Calculated properties

evGW@r2SCAN run on Mg2CdZnO4 (P3m1), +2.4% biaxial strain in the (0001) plane, other dimensions held finished: computed E_gap = 2.9 eV
DFT (r2SCAN) run on RbKAgSb (P-6m2), on the lattice of RbKNaSb finished: computed E_gap = 0.0 eV
r2SCANh run on Ga6P3AsSb2 (P3m1, no. 156) finished: computed E_gap = 0.4 eV
DFT (r2SCAN) run on Ni3C (P6322, no. 182), ε_biax = +0.75% in the (10-10) plane finished: computed E_gap = 0.0 eV
GW (G₀W₀@r2SCAN) run on Pb2SnS3 (Pmmn, no. 59), ε_biax = -0.5% in the (001) plane finished: computed E_gap = 1.2 eV
hybrid DFT (HSE06) run on La2Ni2SnSiAs2 (P4mm), +0.5% biaxial strain in the (001) plane finished: computed E_gap = 0.0 eV
rVV10 run on C4H2N4S4 (C2/c, no. 15) finished: computed E_gap = 3.0 eV
hybrid DFT (HSE06) run on Sr2LuNbO6 (C2/m, no. 12) finished: computed E_gap = 4.9 eV